First-principles data

compound	symmetry	functional	Debye temperature from elastic constants [K]	expt.
AgLa2Si	Fm-3m	PBEsol	195.8	-
ZnBaPH	P3m1	PBEsol	346.8	-
Cu3RbSSe	P3m1	PBEsol	179.6	-
Mg3S2Se	Immm	PBEsol	493.5	-
Pb2WO5	C2/c	r²SCAN	244.8	-
Be4MgS2Se3	Imm2	PBEsol	424.9	-
Ga2Al3As5	Cm	GFN1-xTB (tight binding)	302.3	-
ordered Cd0.5Hg0.5S0.5Te0.5	Pm	PBEsol	155.9	-
Sn3CaTe4	Pm-3m	PBEsol	218.1	-
ordered Cd0.25Zn0.75Se0.75Te0.25	R3m	PBEsol	231.4	-
PtPd2Ga	P4/mmm	HSE06	275.5	-
NbTi3C2N2	Cmmm	PBEsol	900.6	-
Ni7CoTi4	P2/m	PET-OMat-S (machine-learned potential)	502.5	-
CdCaCs2Sb2	P-4m2	N12	141.6	-
ordered MgSn0.5Si0.5P2	I-4	PBEsol	371.0	-
ordered Mg0.5Zn0.5KHF2	I4/mmm	B3LYP	393.8	-
rhombohedral P	-	PBEsol	585.1	P (red): Debye temperature 800 K (298 K)